Calculated properties

Calculations on Ta$_{4}$FeGa (P3m1, No. 156) with DFT-r2SCAN yield a ratio of the second-greatest to the greatest of the three principal plasma energies of 0.97, a share of sunlight that a flat surface absorbs of 40 %, a transmittance of daylight through a film 10 nm thick of 17.5 %, a plasmonic quality −ε1/ε2 at 555 nm of 0.00, a reflectance at 555 nm of 56 % and a contrast of the reflectance between polarisations at 555 nm of 1 points.